compound; symmetry; functional; remark; formation energy [eV/atom]
Ba3Sc4O9; R-3m; DFT-LDA; doubtful: it includes the strain energy of another functional's geometry; -3.77
ZrClBr2; Cmcm; r2SCAN+rVV10; doubtful: it includes the strain energy of another functional's geometry; -1.91